## diamond-cubic Ge in Fd-3m, Bi on Ge's site next to Si on Ge's site, at the measured lattice, charge +1, C3v symmetry, local vibrational mode: the highest of 2, 2-fold degenerate
RPBE results
harmonic vibrational frequency (64-site supercell, single k-point): 401 cm⁻¹

## Ga$_2$O$_3$ in the amorphous state, O atom (bonded to 3 Ga at 1.87 to 2.10 Å), no defects, quench #6
r²SCAN results
remark: such values missed their lab check; a learned potential made the glass
¹⁷O QCC (C_Q): 4.15 MHz
electric field gradient asymmetry parameter: 0.29

## amorphous In-Ga-Zn oxide (In:Ga:Zn = 1:4:1), In atom (bonded to 6 O; to 5 O without the defect; 3.04 Å from the defect) at an O vacancy (charge +2; the missing O was bonded to 2 Ga and 1 Zn; nearest metals Zn at 2.0 Å, Ga at 2.3 Å, Ga at 2.6 Å, In at 3.0 Å and Ga at 3.7 Å)
HSE06 on r2SCAN geometries results
remark: such values missed their lab check, which had only other elements; a learned potential made the glass; includes a lasting rearrangement of the glass
¹¹⁵In C_Q: -364 MHz

## Ir in Fm$\bar{3}$m, cubic, Al solute atom at the (111) surface, unreconstructed stepped (332) surface, 12.5 Å wide terraces, close-packed B steps with triangular microfacets, one first-layer Ir at the terrace center replaced by Al every 8.1 Å parallel to the step
PBEsol results
remark: converged only to about 0.04 eV
work function minus that of the bare surface: -0.10 eV

## monoclinic HfO$_2$ in P2$_1$/c, monoclinic, Os$_{Hf}$, charge +1, spin 3/2, about C1 symmetry, nucleus: O with 1 Os at 2.05 Å and 3 Hf at 2.18 to 2.33 Å, 2.05 Å from the atom with the most spin
HSE06 results
isotropic hyperfine parameter a for ¹⁷O: -4.02 MHz
¹⁷O anisotropic HFCC A$_{aniso}$ (A∥ = A$_{iso}$ + 2A_aniso): 2.83 MHz
¹⁷O quadrupolar coupling constant C$_Q$: -3.43 MHz
asymmetry parameter η: 0.18
atomic spin population (Voronoi partitioning): 0.090 electrons
N$_s$↑ − N$_s$↓ in the atom's PAW sphere: 0.002 electrons

## one Ga-for-Al substitution 2.9 Å deep in NiAl(100) with Al termination
rev-vdW-DF2 results
remark: this method missed its lab check on pure metals; the clean slab may be magnetic
Ga-on-Al defect formation energy E$_f$ (chemical potentials: gas-phase GaH$_3$ − 3/2 H$_2$ for Ga, elemental solid for Al): -0.91 eV

## a-InZnO (In:Zn = 2:1), 96 O atoms, no defects, quench #3
HSE06 on r2SCAN geometries results
remark: such values missed their lab check; a learned potential made the glass
avg. ¹⁷O QCC magnitude (C_Q, all sites): 2.78 MHz
mean oxygen-17 quadrupolar coupling magnitude C_Q for the 23 atoms with 3 metal nearest neighbours: 4.11 MHz
mean oxygen-17 quadrupolar coupling magnitude C_Q for the 72 atoms with 4 metal nearest neighbours: 2.36 MHz

## N$_2$O adsorbed at the bare (10$\bar{1}$0) facet of AlN, adsorbed as the whole molecule, 1.08 per square nanometre
r2SCAN+rVV10 results
remark: not checked against measurements
binding energy to the surface (negative if bound): -1.77 eV

## aqueous [Ti(H3SiO4)2(OH)3(H2O)]⁻, octahedral, singlet, ligand bound by 2 O, protonated at O ×6; ligand, in any protonation state: silicate
ωB97M-V/SMD//B3LYP-D4 with no outer waters results
intrinsic atomic orbital (IAO) charge of the Ti atom: 1.50 e
mean IAO partial charge per coordinated H$_3$SiO$_4$: -0.68 e
aqua ligand charge (IAO): 0.14 e
mean IAO partial charge on the OH ligands: -0.43 e
maximum hydrogen IAO charge: 0.430 e

## O-vacancy–2H complex near the interface of an orthorhombic Hf$_{0.5}$Zr$_{0.5}$O$_2$(100) layer on amorphous SiO$_2$, 1.9 angstroms inside the SiO$_2$ (amorphous) from interface 1
HISS results
remark: one site in one model; a metastable level in HSE06; the passivant doesn't stay bonded at the defect; the same calculation in HSE06 missed its lab check
(+2/+1) charge transition level above the VBM of orthorhombic Hf$_{0.5}$Zr$_{0.5}$O$_2$: 5.91 eV
(+1/0) charge transition level above the VBM of orthorhombic Hf$_{0.5}$Zr$_{0.5}$O$_2$: 2.75 eV
(0/-1) charge transition level above the VBM of orthorhombic Hf$_{0.5}$Zr$_{0.5}$O$_2$: 5.96 eV
(-1/-2) charge transition level above the VBM of orthorhombic Hf$_{0.5}$Zr$_{0.5}$O$_2$: 4.76 eV

## H interstitial near the amorphous Al$_2$O$_3$/monolayer MoS$_2$ interface, depth 0.4 Å in 1L-MoS$_2$ (from interface 2), 1 O neighbours at q = +1, 1 Al neighbours at q = -1
HISS results
remark: one site in one model; a metastable level in HSE06; not converged with the cell's size; its depth differs with its charge; the same calculation in HSE06 missed its lab check
E$_t$ − E$_V$ (0/-1, ML MoS$_2$): 0.71 eV

## second transition state in the aqueous cleavage of the Si-O bond of Si(OH)3-OAl(OH)2(H2O) (a cluster model of a silicate of Al) by HF with H3O⁺, 3 further explicit waters, etchant at 1 mol/L, its parts already together, associative path; at this point: 2 H transfers
ωB97M-V/SMD//B3LYP-D4 results
Wiberg index of the scissile Si–O bond to the leaving group: 0.58
intrinsic atomic orbital partial charge on the central silicon atom: 1.91 e
partial charge on the leaving oxygen from intrinsic atomic orbital analysis: -1.00 e

## polar Pca2_1 Hf$_{0.5}$Zr$_{0.5}$O$_2$(001) slab between the Ti faces of two TiN(111) electrodes shorted together, 8 cation planes thick, ordered alloy, rock-salt TiN strained to fit the film, abrupt single-domain model, polarization counted from cubic fluorite, with 1/2 N added for each outermost cation at its top interface, at the bottom electrode
r2SCAN+rVV10 results
remark: this method missed its lab check; a band edge is near the Fermi level in r2SCAN+rVV10, so carriers may spill into the film; includes any change in the interface's bonding
effective screening length λ: 0.046 Å

## zinc-blende SiGe, C$_{Si}$–Vac$_{Si}$ center, an ordered alloy, charge +1, Cs symmetry, local vibrational mode: the 2nd highest of 3
r²SCAN results
remark: the cell may be too small; may depend on the cell's size and k-points
change in harmonic wavenumber when the defect's carbon-12 atom is replaced by carbon-13: -19.1 cm⁻¹

## a-InZnO (In:Zn = 1:3), Zn atom (neighbours O at 1.92, 1.95 and 2.03 Å; H at 1.75 Å; nearest metal Zn at 2.96 Å; 1.75 Å from the defect) at an O vacancy holding one H (charge +1; as H on metal; the missing O was bonded to 4 Zn; nearest metals Zn at 1.9 Å, Zn at 2.0 Å, Zn at 2.1 Å, Zn at 2.7 Å and Zn at 3.4 Å)
LAK ΔSCF on r2SCAN geometries results
remark: not checked against measurements; a learned potential made the glass; without the cell's charged background, about 0.2 eV higher per unit of positive charge
Zn 2p core-level binding energy shift relative to the Zn average in the defect-free film: 0.49 eV

## monoclinic ZrO2 in P21/c, Y on Zr's site, charge +1, spin 1, about C1 symmetry, nucleus: Zr with 7 O at 2.09 to 2.17 Å, 2.17 Å from the atom with the most spin
HSE06 results
remark: a lower, rearranged state exists
atomic spin population (Voronoi partitioning): -0.035 electrons
N$_s$↑ − N$_s$↓ in the atom's PAW sphere: -0.005 electrons
l = 1 component of the spin population in the atom's PAW sphere: -0.002 electrons
atomic d spin population ρ$_d$ (PAW sphere): -0.026 electrons

## bilayer of PtSSe (Se-Pt-S from the bottom) on GaS sliding from AbbA BaC to AbbA CbA stacking, bottom-up stacking notation, uppercase anions, strained into a commensurate 1×1 cell
optB86b-vdW results
remark: not checked against measurements; sensitive to the choice of valence shells
interlayer binding energy (in AbbA BaC stacking): 19.42 meV/Å²
interlayer sliding barrier out of the AbbA BaC stacking: 14.25 meV per unit cell
sliding barrier per area (out of AbbA BaC stacking): 1.264 meV/Å²
interlayer sliding barrier from the AbbA CbA stacking: 13.62 meV per unit cell
peak interlayer shear stress (out of AbbA BaC stacking): 290 MPa

## hexagonal La$_2$O$_3$, Si$_{La}$–Vac$_{O}$ center, charge +2, spin 1/2, on the O site with 6 La at a mean 2.73 Å, about Cs symmetry, nucleus: La with 6 O at 2.35 to 2.71 Å, with the most spin
HSE06 results
remark: the isotropic part lacks core polarization
isotropic HFCC for lanthanum-139: 258 MHz
anisotropic HF constant b of ¹³⁹La (defined by A∥ = a + 2b): 32.6 MHz

## restructured variant of non-crystalline Si$_3$N$_4$ carrying both NH and F, one impact of a neutral 50 eV Ar atom, incident at 75° from the normal, on a line that passes 0.80 Å from H 0.7 Å above the top and 1.53 Å from N at the top, slab at 0 K, at the moment of the greatest force on the projectile
RPBE on r2SCAN geometries results
remark: not checked against measurements; one trajectory, not a mean; a learned potential made the glass
potential energy relative to the slab at rest and the projectile at infinity: 13.22 eV

## second transition state in the aqueous cleavage of the Si-O bond of Si(NH2)(OH)2-OSiH3 (a cluster model of silicon oxynitride) by F⁻ with NH4⁺, 3 further explicit waters, etchant at 1 mol/L, its parts already together, associative path; at this point: Si-O breaks
ωB97M-V/SMD//B3LYP-D4 results
Wiberg index of the scissile Si–O bond to the leaving group: 0.19
intrinsic atomic orbital partial charge on the central silicon atom: 1.90 e
partial charge on the leaving oxygen from intrinsic atomic orbital analysis: -1.04 e

## rhombohedral AlLaO$_3$, interstitial Ge (Ge$_{i}$) diffusion, path: the lowest for long-range travel along one line, charge +4
r²SCAN results
remark: rough, as the host's stress is far from linear; a rival form or path lies close; not checked against measurements
minimum eigenvalue of ΔP$_{ij}$ = P$_{ij}$(saddle) − ⟨P$_{ij}$(ground state)⟩, averaged over orientations, P being the elastic dipole tensor (positive for expansion): -3.4 eV
middle principal value of the elastic dipole difference between the transition state and the orientational average of the ground state, positive for expansion: -1.3 eV
maximum eigenvalue of the elastic dipole difference P$_{saddle}$ − ⟨P$_{gs}$⟩, with ⟨ ⟩ the average over orientations (positive = expansive): 24.2 eV

## hexagonal GeO$_2$, N$_{O}$–N$_{O}$ center, charge +1, C1 symmetry, local vibrational mode: the 5th highest of 5, in a phonon gap
r²SCAN results
mode kinetic energy fraction on the second of the defect's two N atoms: 0.59
kinetic energy distribution (KED) fraction for one of the two N atoms in the defect: 0.09
kinetic energy fraction of the mode localized on an O atom near the defect: 0.07
kinetic energy fraction of the mode localized on a Ge neighbor at 2.01 Å from the defect N: 0.06
inclination to the c axis of the motion of the other atom of the defect's nitrogen pair: 56 °

## HfO2/SiO2 on Si(110), Hf atom (bonded to 1 H at 1.84 Å and 5 O at 1.92 to 2.30 Å; bonded to the added H; 2.0 Å into the amorphous HfO2 from the SiO2/HfO2 interface nearest the channel's lower face) at interstitial H (charge -1; 0.3 Å into the amorphous HfO2 from the SiO2/HfO2 interface nearest the channel's lower face) in a stack
HSE06 results
remark: one small model of the interface
ground-state Hf partial charge from intrinsic atomic orbitals: 1.41 e

## bare ruthenium (0001) substrate, band of the symmetric Ru-C stretch of CH2 bonded to C and two Ru (one mode per cell) at the reacting site after the step Et* → CH2=CH2* + H* (earlier: Et is adsorbed alone), cell covering 1.0 square nanometres
r2SCAN+rVV10 results
remark: such values missed their lab check in r2SCAN+rVV10; the product may have lower forms
ω$_{harm}$: 390 cm⁻¹
harmonic frequency of the deuterated isotopologue (D replacing H): 379 cm⁻¹